First-principles data

compound & symmetry & theory & result \\
\hline
K2NiF4-type C2S & - & HSE06 & calculated least direct gap 6.94 eV \\
orthorhombic Cu$_2$O$_3$V & Amm2 & r²SCAN+U & net moment 0.2 μB/atom \\